First-principles data

With ωB97M-V/SMD//B3LYP-D4, we obtain for the first transition state in the aqueous cleavage of the Si-As bond of SiH2(OH)-AsH2 (a cluster model of arsenic-doped silicon) by water (helped by H3PO4) (3 further explicit waters, etchant at 1 mol/L, direct path with no adduct; at this point: H transfer) a Si-As Wiberg bond order (bond to the leaving group) of 0.88, an intrinsic atomic orbital charge on the central Si of 1.02 e and an intrinsic atomic orbital charge on the leaving As of 0.25 e.
Calculations on the breaking of the Si-O bond in a cluster model of SiO2, Si(OH)F2-OSiH3, on reaction with HF in the aqueous phase (1 M etchant, no further explicit water, associative path) with ωB97M-V/C-PCM//B3LYP-D4 (remark: this method missed its lab check; the change with temperature is unreliable) yield a log10 of the Eyring rate per bond in s⁻¹ (80 °C, 1 mol/L of etchant) of -3.0.
With harmonic transition-state theory on rev-vdW-DF2, we obtain for the reaction PtO(MeCp)* → PtO* + (MeCp)* on Pt(111) (remark: this method missed its lab check on barriers; an adsorbate's ring lies on the surface, and has nearly left its metal; the barrier may be far too high, as the path may not begin at the reactant's lowest pose) a log10 of the forward rate constant in s⁻¹ (200 °C) of 6.4, a log10 of the forward rate constant in s⁻¹ (300 °C) of 7.7 and a log10 of the forward rate constant in s⁻¹ (400 °C) of 8.6.
Calculations on Ti substituting for Mo at the coincidence interface of tetragonal MoSi2(110) with Ti-terminated TiN(111) (one solute atom per 0.71 nm², with TiN strained 0.9% and 0.6% to fit a 4:9 surface-cell match at 0.1° rotation) with GGA-PBEsol (remark: not checked against measurements; an idealized interface, with no sites tried inside the TiN) yield a segregation energy from a substitutional site in bulk MoSi2 (negative if bound) (most stable site) of -0.16 eV.
With r2SCAN+rVV10 on rescaled rev-vdW-DF2 geometries, we obtain for one Ag atom filling a monovacancy 5.2 Å beneath the Mo(111) surface (remark: the same calculation in rev-vdW-DF2 missed its lab check on pure metals) a substitution energy (Ag taken from solid Ag, Mo returned to solid Mo) of 2.35 eV.
Calculations on one Hf atom on a substrate-free 1T-HfSe2 single layer with an isolated Se vacancy in the upper atomic plane of Se (adatom site after deposition from below) with r2SCAN+rVV10 yield a Bader charge of Hf of 1.05 e, a Hirshfeld moment of Hf of 0.00 μB, a net spin moment of 0.0 μB, a shortest Hf-Se distance of 2.50 Å and a shortest Hf-Hf distance of 3.06 Å.
Calculations on rhodium diffusion by exchange with a vacancy in divanadium nitride (P-31m, no. 162) (substituting for V, as a complex with a vacant V site) with PBEsol on r2SCAN geometries (remark: not checked against measurements; activation energies built on it missed their lab check) yield a migration barrier (within the (001) plane) of 2.83 eV, a upper bound on the migration barrier (in all three dimensions) of 2.91 eV and a top of the highest hop in which the guest moves (above the lowest guest-vacancy pair) of 2.03 eV.
With HSE06-D3(BJ)//r2SCAN+rVV10, we obtain for the reaction O-H* + O-SiH(NMe2)2* → (O)2SiH(NMe2)* + HNMe2 (later ligand exchange; following O-H* + SiH(NMe2)3 → O-SiH(NMe2)2* + HNMe2; the grafted Si is bonded to one O of the surface) on hydroxylated HfO2(-111) of the monoclinic phase, with 2.3 terminal and 2.3 bridging OH groups per nm² (computational cell spanning 1.31 nm^2) a theoretical gap of the thin slab with its surface states (before the step) of 4.57 eV, a highest occupied level of the slab (before the step, relative to vacuum) of -5.86 eV and a lowest unoccupied level of the slab (before the step, relative to vacuum) of -1.28 eV.
With GGA-PBEsol, we obtain for random substitution of nickel by fluorine in Ni2Al3 (P-3m1, no. 164) (6.0 defects per 100 lattice sites, i.e. 15% of the Ni sublattice) (remark: many defects may have changed form on relaxing) a density of 4.49 g/cm³ and a volume change from the perfect crystal with as many sites (uncertain by 0.5 points or more) of 2.2 %.
Calculations on the reaction O-VCl3* + H2O → O-VCl2(OH)* + HCl (co-reactant's ligand exchange; following O-H* + VCl4 → O-VCl3* + HCl; the grafted V is bonded to one O and one OH of the surface) on α-cristobalite SiO2(101) with 4.9 Q3 silanols (single Si-OH) per nm² (1.63 nm² simulation cell) with r2SCAN+rVV10 (remark: not checked against measurements) yield an adsorption energy before reaction (negative if bound) of -1.06 eV, a reaction energy (from the separated reactants to the separated products) of 0.12 eV, a reaction energy (from the separated reactants to the separated products, at the best site found) of 0.01 eV, a reaction energy (from the separated reactants to the adsorbed products, before desorption) of -0.37 eV and a desorption energy of the gaseous product of 0.48 eV.
With LAK on r2SCAN geometries, we obtain for an In atom (with a share of the trapped electrons; neighbours O at 2.09, 2.38, 2.38, 2.39 and 2.48 Å; nearest metal Zn at 2.75 Å; 2.98 Å from the defect) at interstitial H (charge -1; as a hydroxyl; nearest metals Zn at 2.4 Å, Zn at 2.5 Å, Zn at 2.8 Å, Zn at 2.8 Å and Zn at 2.8 Å) in amorphous ternary oxide containing indium and zinc in a mole ratio of 1 to 1 (remark: such values missed their lab check, which had only other elements; a learned potential made the glass; it may ionize in a larger cell; metals trap two of the electrons, and in HSE06 such forms are almost never as stable as charge +1) a quadrupole coupling C_Q of ¹¹⁵In of -365 MHz and a field-gradient asymmetry η of 0.04.
Calculations on dissociation of adsorbed NbBr5 into NbBr4* and Br* on Si-terminated NbSi2(10-12) bearing 6.5 CH3 per nm² (periodic surface cell of 1.53 square nanometres) with r2SCAN+rVV10//rev-vdW-DF2 (remark: the same calculation in rev-vdW-DF2 missed its lab check on clean surfaces' barriers; the barrier may be far too high, as the path may not begin at the reactant's lowest pose; the surface itself rearranges; the layer rearranges into a higher form than its reference, and a lower one may exist; may include a further rebuilding of the surface; only an estimate, as no saddle converged; it binds differently on the clean surface) yield an energy of the transition state less that on the clean surface, both relative to the gas of 2.57 eV.
With HSE06, we obtain for tellurium at the oxygen position in m-zirconium dioxide (charge -1, spin 1/2, on the O site with 3 Zr at a mean 2.09 Å, about C1 symmetry, nucleus: Zr with 6 O at 2.11 to 2.26 Å and 1 Te at 2.60 Å, with the most spin) (remark: hardly checked against measurements for such a metal; the orbital term is left out, and may be large; the isotropic part lacks core polarization) an axial ⁹¹Zr hyperfine coupling b (A∥ = a + 2b) of 11.4 MHz.
With HSE06, we obtain for a silicon vacancy next to phosphorus at the silicon position in zinc-blende SiGe (F-43m, no. 216) (chemically ordered alloy, total spin moment of 0 μ_B in the +1 charge state and 1 μ_B in the 0 charge state) (remark: the same atoms are lower as another defect; the spin is unsure) a transition level above valence band (+1/0) of 0.16 eV and a transition level below conduction band (+1/0) of 0.93 eV.
Calculations on chlorine at the arsenic position in zinc-blende gallium(III) arsenide (F-43m, no. 216) (charge 0, C2v symmetry, atom: the defect's Cl, with 4 Ga as neighbours) with r²SCAN yield a single-atom (Einstein) wavenumber (stiffest axis, with all other atoms held) of 206 cm-1, a single-atom (Einstein) wavenumber (middle axis, with all other atoms held) of 174 cm-1, a single-atom (Einstein) wavenumber (softest axis, with all other atoms held) of 84 cm-1 and a single-atom (Einstein) wavenumber (stiffest axis, with all other atoms held, 64-site cell, one k-point) of 212 cm-1.
Calculations on the aqueous-phase reaction of OH⁻ with SiH2F-SiH3 (Si cluster model) that breaks the Si-Si bond (associative alternative to the lowest reaction path identified, at 1 M etchant with 3 more explicit waters) with r2SCAN-D4/SMD//B3LYP-D4 (remark: this method missed its lab check; rough, as a constrained structure stands in for a saddle) yield a Gibbs energy barrier at 25 °C (largest rise from the reactants or any minimum reached first) of 30.8 kJ/mol.